{"compound": "Cd3S2Te", "space_group": "P3m1", "system": "-1% biaxial strain in the (0001) plane", "method": "LDA", "strain energy per atom [meV/atom]": 1.782, "mean in-plane normal stress in the tension-positive convention [GPa]": -0.955}